Computed values

When N substituting for C (site 4 of 5) in SiC in P3m1 (5% N) is calculated with DFT-r2SCAN (remark: doubtful), the total spin moment m_s of the cell is 0.126 Bohr magnetons and the maximum local spin moment is 0.006 Bohr magnetons.
When W₃Hf₃C₅ in #8 is calculated with PET-OMat-S (machine-learned potential), the incompressibility is 228 GPa.
We ran DFT-PBEsol on a neutral hydrogen interstitial defect in CoFe₃F₈ in #65 (24 atoms per supercell) and found that its max. displacement of host atoms is 0.523 Å.
When Al₃Ge in #194 is calculated with DFT-PBE, the volume per atom is 17.3 Å³/atom.